Computed values

hexagonal Cu2LaBaSb2 [P-6m2, hexagonal] by r2SCAN meta-GGA → magnetic moment 0.00 μ_B/atom